| Compound | Theory | Remark | Saddle-point energy with respect to the gaseous reactant [eV] |
|---|---|---|---|
| reaction Al(CH3CH(CH2)CH3)2(EtCp)* → Al(CH3CH(CH2)CH3)2* + (EtCp)* on Al/Co-terminated CoAl(110) | rev-vdW-DF2 | this method missed its lab check | -2.54 |